Simulation summary

compound & space group & system & method & result \\
\hline
YNiBO4 & Pnma & - & r2SCAN+U & energy of formation -2.7 eV/atom \\
HfCu$_2$ & P6$_3$/mmc, no. 194 & nonmagnetic calculation & DFT-r2SCAN & density 11.65 g/cm³; cohesive energy 4.82 eV/atom; states at Fermi level 0.975 per eV per atom \\
Fe$_5$N & P2/m, no. 10 & - & DFT-r2SCAN & density 7.32 g/cm³; energy above competing phases 16 meV/atom; cohesive energy 4.74 eV/atom; states at Fermi level 0.41 per eV per atom \\
CoNiB & Fmmm, no. 69 & - & DFT-r2SCAN & energy of formation -0.2 eV/atom \\